H2O2* → OOH* + H* on Mo(110) by r²SCAN+rVV10//rev-vdW-DF2 (remark: the same calculation in rev-vdW-DF2 missed its lab check; only an estimate, as no saddle converged; a reactant or product has no intact minimum) => apparent activation barrier, referenced to the gas-phase reactant -0.89 eV
bond cleavage in CH3OH* yielding CH2OH* and H* on the (0001) facet of Ru after preadsorption of 1.3 C5H4Et per nm², 1.59 nm² cell by r²SCAN+rVV10//rev-vdW-DF2 (remark: the same calculation in rev-vdW-DF2 missed its lab check on clean surfaces' barriers; any barrier to entering the layer is left out) => apparent activation barrier, referenced to the gas-phase reactant -0.07 eV
the reaction CH3CH2OH* → CH2CH2OH* + H* on Rh(111) precovered with 6.0 Cl per nm², 1.01 nm² cell by RPBE//rev-vdW-DF2 (remark: any barrier to entering the layer is left out) => apparent activation barrier, referenced to the gas-phase reactant 1.29 eV
the reaction SiO* → O* + Si* on Si-terminated tetragonal MoSi2(112) by r²SCAN+rVV10//rev-vdW-DF2 (remark: the same calculation in rev-vdW-DF2 missed its lab check) => apparent activation barrier, referenced to the gas-phase reactant -1.82 eV